- bare CoSi2(111), ending in a Si-Co-Si trilayer, F atom (bonded to C; F-C 1.34 Å; one of 2 alike) of intact adsorbed hexafluorobutadiene, coverage 0.91 per nm²: RPBE ΔSCF on r²SCAN+rVV10 geometries (remark: not checked against measurements; at best metastable, as a reacted form is lower) core-level F 1s binding-energy shift (relative to F bonded to C in gaseous C4F6, F-C 1.35 Å, after adding the adsorbate-free surface's work function) -2.04 eV
- pristine anatase TiO₂(101), F atom (bonded to 2 Ti of the surface) of reacted NF3 (split into NO (with O from the slab, with no bond to the surface) and 3 × F (on Ti)), θ = 0.86 nm⁻²: PBEsol ΔSCF on r²SCAN+rVV10 geometries (remark: not checked against measurements; other products may be lower) core-level F 1s binding-energy shift (relative to F bonded to N in gaseous NF3) -4.33 eV